First-principles data

Within DFT (PBEsol), Ti3InC2 [R3m] is found to have a net magnetization of 0.00 μB/atom.

Within DFT (r2SCAN), ZrCl4 [P21/c] is found to have an ion-clamped dielectric constant of 3.69.

Within r2SCAN, of the electrons alone, at long wavelengths, Tl$_2$HfF$_6$ [R3m] is found to have a refractive index n of 1.535 and a birefringence δ of 0.031.

RbInTe$_2$ [I4/mcm] was studied in r2SCAN+rVV10 (remark: without LO-TO splitting), where its highest phonon wavenumber at q = 0 (without LO–TO splitting) equals 188 1/cm.

Within r2SCAN, from the Fermi surface, SnP$_3$ [R$\bar{3}$m] is found to have a ⟨ω$_p$⟩ of 3.68 eV.

Mg$_2$NbN$_3$ [Cc] was studied in r2SCAN+rVV10, where its E$_{form}$ equals -1.28 eV per atom.

PdSiS [Pca2$_1$] was studied in hybrid DFT (HSE06), where its computed min. direct gap equals 1.27 eV.

Within an independent-particle absorption spectrum (r2SCAN, shifted to HSE06's gap), ZnHfN$_2$ [P3m1] (gap: HSE06, wavelength: 589, thickness: 500) is found to have a computed energy of the absorption threshold above the fundamental gap of 0.41 eV, a refractive index at 589 nm of 2.73 and a birefringence value (Δn) at λ = 589 nm of 0.187.

Within DFT (r2SCAN), KTlCl2 [Fm-3m] is found to have an ion-clamped dielectric constant of 3.62.

Na2GaAlSi2O8 [P21] was studied in r2SCAN, of the electrons alone, at long wavelengths, where its refractive index n equals 1.571 and its birefringence δ equals 0.004.

CsAsF$_6$ [R$\bar{3}$] (gap: HSE06, wavelength: 150, thickness: 500) was studied in r2SCAN with independent particles and HSE06's gap, where absorption reaches 1 per μm (remark: by direct transitions alone, 0.51 eV above the indirect gap), where its absorption onset (α = 1 μm⁻¹) equals 8.87 eV.

Within r2SCAN+rVV10, CsK2As7P4 [P-1] is found to have a net magnetization of 0.00 μB/atom.

LaF$_3$ [P6$_3$cm] was studied in at 0 K, r2SCAN, where its largest component of the clamped Pockels tensor equals 0.56 pm/V, its n³r^S in the optimum orientation equals 2.6 pm/V and its highest ratio of constant-strain n³r to relative permittivity along the field equals 0.18 pm/V.

Mg$_3$SbI$_3$ [Pm$\bar{3}$m] was studied in r2SCAN+rVV10, where its E$_{form}$ equals -0.84 eV per atom.

Within DFT (r2SCAN), LiFe$_2$O$_3$ [Immm] is found to have a net magnetization of 0.00 μB/atom.

Li2MgPb3 [P4/mmm] (wavelength: 413, thickness: 10) was studied in r2SCAN, from the optical spectrum, where its conduction-electron plasma energy equals 8.30 eV.